In experiments on ZrC (Fm-3m) at ambient pressure, the zone-centre TO phonon is 13 THz, or 434 cm⁻¹ (zone-centre optical mode, TO and LO not distinguished). Calculations on rock-salt ZrC in Fm-3m (at 6 GPa) with DFT (PBE) (remark: without LO-TO splitting) yield a highest optical phonon frequency at Γ of 441 cm-1. Calculations on trigonal WV2CN2 in P3m1, No. 156 with r2SCAN meta-GGA (remark: without LO-TO splitting) yield a highest optical phonon frequency at Γ of 729 cm-1. With DFT (PBEsol), we obtain for rock-salt strontium telluride in Fm-3m, No. 225 (remark: doubtful; without LO-TO splitting) a highest optical phonon frequency at Γ of 120 cm-1. With DFT (PBEsol), we obtain for trigonal AlGa3N4 in P3m1, No. 156 (remark: without LO-TO splitting) a highest optical phonon frequency at Γ of 757 cm-1.